Calculated properties

Calculations on CoAu2Ni2 (I4mm) (on the lattice of CoPd2Ni2) with HSE12 yield a computed electronic band gap of 0.00 eV.
With MACE-MPA-0 (machine-learned potential), we obtain for orthorhombic TaAg6Al5 (#65) a lowest Γ-point phonon frequency excluding acoustic modes (imaginary reported as negative) of -30.24 cm^-1.
Calculations on monoclinic Y2Al3Si2 (#12) (-3.6% biaxial strain parallel to (100), zero out-of-plane strain) with MACE-MPA-0 (machine-learned potential) yield a strain energy per atom of 34.64 meV atom⁻¹ and an average of the two in-plane principal stresses (tension taken as positive) of -9.014 GPa.
With PBEsol, we obtain for rhombohedral Y2ScCu9 (#166) a density of electronic states g(E) within roughly 0.4 eV on either side of the Fermi level of 0.648 states/eV per atom.
Calculations on rhombohedral PAt3 (#148) ((0001) biaxial strain, ε = +0.75%) with rev-vdW-DF2 yield a computed E_g^dir of 1.377 eV.
Calculations on rhombohedral Hf2Mn3Fe (#166) ((10-10) biaxial strain, ε = +2.25%) with BEEF-vdW (remark: doubtful: the average over energy may be far from the value at the Fermi level itself, and can even change the other way) yield a density of electronic states g(E) within roughly 0.2 eV on either side of the Fermi level of 0.903 states/eV per atom.
Calculations on orthorhombic Cu2CdGeSe2Te2 (#42) with HSE06 yield a computed E_g^dir of 0.591 eV.
Calculations on monoclinic Ga5Al3As8 (#8) (P = 2 GPa) with TASK yield a computed E_g^dir of 1.992 eV.
With r2SCAN, we obtain for HfZr6N7 (R-3m) (at 12 GPa) a cell volume per atom of 11.5 Å3/atom.
With r2SCAN+D3(BJ), we obtain for monoclinic As2PTe3 (#8) a cell volume per atom of 26.3 Å3/atom.
Calculations on monoclinic Fe2Pt2PdMn2Ni (#12) with PBEsol yield a longitudinal sound speed in the polycrystalline material of 4.799 km s⁻¹, a speed of sound (shear waves, polycrystal) of 2.593 km s⁻¹ and an elastic Debye temperature θ_D of 365.9 K.
With HSE06, we obtain for monoclinic SnFBr (#12) a computed electronic band gap of 3.02 eV.
Calculations on orthorhombic PdSiS (#29) with GW (G0W0 from r2SCAN) yield a computed electronic band gap of 1.06 eV.
Calculations on monoclinic Li6H2ClF3 (#8) with r2SCAN yield an electron effective mass m* of 0.72 m₀.
Calculations on Mg3Pt2Cd2 (R-3m) (on the lattice of Mg3Pt2In2) with PET-OMat-S (machine-learned potential) yield a B_0 of 78 GPa.
With HSE06, we obtain for tetragonal Yb2PdAuSb2 (#115) an E_f of -0.91 eV/atom.
With PBEsol, we obtain for tetragonal Tl2NiCl5 (#107) a cell volume per atom of 26.6 Å3/atom.
With PBEsol, we obtain for rhombohedral Hf2Mn3Co (#166) a cell parameter a of 4.745 Å, a unit cell dimension c of 12.31 Å, a ρ_calc of 12.05 g cm⁻³ and an average nearest-neighbor distance of 2.528 Å.
With MS0, we obtain for hexagonal UPd2Al3 (#191) (remark: not the ground state) a magnetization M of 0.37 μB per atom.
With PET-MAD-S 1.6 (machine-learned potential), we obtain for HfTiPd2Ni2Al2 (Pmn21) (-1% biaxial strain in the (001) plane) a cell volume per atom of 14.5 Å3/atom.
Calculations on hexagonal NpAlGa (#191) ((0001) biaxial strain, ε = +2.4%) with PBEsol yield a magnetization M of 1.22 μB per atom.
With r2SCAN, we obtain for NiIrPt4Al8 (P2/m) a ρ_calc of 9.890 g cm⁻³, an average nearest-neighbor distance of 2.531 Å, a cell parameter a of 7.233 Å, a lattice constant b of 4.214 Å, a unit cell dimension c of 7.283 Å and a lattice parameter β (conventional cell) of 109.4 °.
Calculations on Na6FeS4 (P63mc) with PBEsol yield a magnetization M of 0.36 μB per atom.
With HISS+SOC, we obtain for monoclinic MgPbZn2Se2S2 (#8) a computed E_g^dir of 2.881 eV and a hole conductivity effective mass (directional harmonic mean) of 0.743 m₀.
Calculations on trigonal VTi2Si3C6 (#156) (P = 8 GPa) with HSE12s yield a density of electronic states g(E) within roughly 0.4 eV on either side of the Fermi level of 0.179 states/eV per atom.
Calculations on hexagonal Zr3Co2Cu3 (#189) (-2.25% [0001] uniaxial strain) with PBEsol+DMFT yield a largest long-lived d-shell local moment in the paramagnetic state of 0.133 μ_B, a maximum instantaneous local moment of a d shell of 1.411 μ_B and a m*/m_band of 1.112.
With PBEsol, we obtain for trigonal V2WN3 (#143) ((0001) biaxial strain, ε = -1%) a density of electronic states g(E) within roughly 0.4 eV on either side of the Fermi level of 0.564 states/eV per atom, a strain energy per atom of 4.185 meV atom⁻¹ and an average of the two in-plane principal stresses (tension taken as positive) of -7.020 GPa.
Calculations on orthorhombic C4H10N2O2 (#62) ((100) biaxial strain, ε = +1.6%) with r2SCAN+D3(BJ) yield an electron effective mass m* of 2.32 m₀.
Calculations on cubic perovskite AgNiF3 with HSE06 yield a maximum local spin moment of 1.780 μ_B.
Calculations on orthorhombic Sr3Cu2Sn2 (#71) with r2SCAN (remark: doubtful: it includes the strain energy of another functional's geometry) yield an E_f of -0.45 eV/atom.
With SCAN+rVV10, we obtain for monoclinic ScVTa2O8 (#3) a maximum local spin moment of 1.823 μ_B.
Calculations on trigonal Zn2Al2S2Se3 (#164) with LDA (VWN) yield a computed electronic band gap of 0.35 eV.